DFT results

Crystal; Case; Functional; Remark; ΔE_ads for the molecularly adsorbed state (negative = stable) [eV]
amorphous SiO2 with 4.1 OH/nm²; "bis(cyclopentadienyl)ruthenium adsorbed on a full inhibitor layer of bis(dimethylamino)dimethylsilane (bound by SiMe2(NMe2)2 + H* → SiC4H12N* + C2H7N; 2.1 per nm²), 1.45 nm² supercell"; ωB97M-V//r²SCAN+rVV10; "not checked against measurements; one patch of a glass that a learned potential made; the slab has a lower form"; -0.82
amorphous Al2O3 with 7.2 OH/nm²; pinacolborane adsorbed, 1.11 nm² supercell; ωB97M-V//r²SCAN+rVV10; "not checked against measurements; includes a surface proton's move; one patch of a glass that a learned potential made; the slab has a lower form"; -1.36
bare Cu(111) surface; "(cyclopentadienyl)tris(dimethylamido)hafnium adsorbed on a full inhibitor layer of ethanol (bound by EtOH → C2H5O* + ½ H2; 4.7 per nm²), 1.48 nm² supercell"; rev-vdW-DF2//r²SCAN+rVV10; not checked against measurements; -0.42
amorphous Si3N4 with 4.3 NH2 and 4.3 NH per nm²; "tricarbonyl(cycloheptatriene)molybdenum adsorbed on a full inhibitor layer of acetic acid (bound by AcOH + NH2* → C2H3O2* + NH3; 4.3 per nm²), less one molecule per cell,, 1.16 nm² cell"; rev-vdW-DF2//r²SCAN+rVV10; "not checked against measurements; one patch of a glass that a learned potential made; the slab has a lower form"; -0.74
bare Ru(0001) surface; "bis(ethylcyclopentadienyl)ruthenium adsorbed on a full inhibitor layer of methanethiol (bound by MeSH → CH3S* + ½ H2; 6.3 per nm²), 1.57 nm² supercell"; optB88-vdW//r²SCAN+rVV10; not checked against measurements; -0.68
bare Mo(110) surface; "bis(cyclopentadienyl)dihydridomolybdenum adsorbed on a full inhibitor layer of aniline (bound by aniline → C6H6N* + ½ H2; 2.6 per nm²), less one molecule per cell,, 1.54 nm² supercell"; optB88-vdW//r²SCAN+rVV10; not checked against measurements; -2.09
bare W(110) surface; "AlCl3 adsorbed on a full inhibitor layer of (dimethylamino)trimethylsilane (bound by SiMe3(NMe2) → SiC5H14N* + ½ H2; 2.0 per nm²), 1.48 nm² supercell"; optB88-vdW//r²SCAN+rVV10; not checked against measurements; -1.53
amorphous HfO2 with 6.7 OH/nm²; "(cyclopentadienyl)tris(dimethylamido)hafnium adsorbed on a full inhibitor layer of acetylacetone (enol) (bound by Hacac + OH* → C5H7O2* + H2O; 3.3 per nm²), 1.19 nm² supercell"; rev-vdW-DF2//r²SCAN+rVV10; "not checked against measurements; one patch of a glass that a learned potential made"; -0.61
bare TiN(100) slab; "MoOF4 adsorbed on a full inhibitor layer of butanethiol (bound by BuSH → C4H9S* + ½ H2; 5.6 per nm²), 1.78 nm² supercell"; rev-vdW-DF2//r²SCAN+rVV10; "not checked against measurements; its electronic state is in doubt; the adsorbed precursor is ionized, so this holds only at about one per cell; the reference layer relaxed to a lower form"; -0.58